Simulation summary

With DFT-r2SCAN, we obtain for hafnium titanate (HfTiO4) in P-1 a root mean square displacement (RMSD) of oxygen atoms along a single axis at 0 K of 5.4 pm, a root mean square displacement (RMSD) of oxygen atoms along a single axis at room temperature of 7.6 pm, a root mean square displacement (RMSD) of titanium atoms along a single axis at 0 K of 3.7 pm, a root mean square displacement (RMSD) of titanium atoms along a single axis at room temperature of 6.2 pm, a root mean square displacement (RMSD) of hafnium atoms along a single axis at 0 K of 2.8 pm and a root mean square displacement (RMSD) of hafnium atoms along a single axis at room temperature of 5.9 pm. With DFT-r2SCAN, we obtain for ZnAl2GeN4 in I-42m a root mean square displacement (RMSD) of germanium atoms along a single axis at 0 K of 3.2 pm and a root mean square displacement (RMSD) of germanium atoms along a single axis at room temperature of 5.2 pm. With DFT-r2SCAN, we obtain for Ag2In2Te3S in C2 a root mean square displacement (RMSD) of tellurium atoms along a single axis at 0 K of 4.3 pm and a root mean square displacement (RMSD) of tellurium atoms along a single axis at room temperature of 13.5 pm. Calculations on alpha-germanium monosulfide with DFT-r2SCAN yield a root mean square displacement (RMSD) of sulfur atoms along a single axis at 0 K of 5.5 pm, a root mean square displacement (RMSD) of sulfur atoms along a single axis at room temperature of 11.2 pm, a root mean square displacement (RMSD) of germanium atoms along a single axis at 0 K of 4.8 pm and a root mean square displacement (RMSD) of germanium atoms along a single axis at room temperature of 11.7 pm.